DFT results

r²SCAN run on Co7ZnO8 (Cm) finished: net spin moment = 0.19 μ_B/atom
PBE+U run on Bi2FeGaO6 (R3) finished: net spin moment = 0.50 μ_B/atom
rev-vdW-DF2 run on PbCr2GeO6 (P4mm) finished: net spin moment = 0.40 μ_B/atom
PBE run on half-Heusler NiMnSb (F-43m), at p = 5 GPa finished: net spin moment = 1.33 μ_B/atom [experiment: NiMnSb (cubic, F-43m) at ambient pressure: saturation moment per atom 1.31 μB (low temperature)]
r2SCAN+rVV10 run on SrPbRu2O6 (Pmma), Pmma order with 67% unlike pairs finished: net spin moment = 0.40 μ_B/atom
r²SCAN run on Ba2FeTaO6 (P4/mmm) finished: net spin moment = 0.47 μ_B/atom
PBE run on Fe6CuNi (P4/mmm) finished: net spin moment = 2.00 μ_B/atom
LDA run on AlBiFe2O6 (R3) finished: net spin moment = 0.00 μ_B/atom